First-principles data

When GeSb4Te6S [P-3m1] is calculated with r2SCAN+rVV10 (remark: without LO-TO splitting), the top optical phonon is 218 cm-1.